Simulation summary

ωB97M-V//ωB97X-D3(BJ) gives the gas-phase dissociation TiMe3⁻ → TiMe2 + CH3⁻ (remark: not checked against measurements; a ground state's spin is unsure) a dissociation energy at 0 K of 3.19 eV.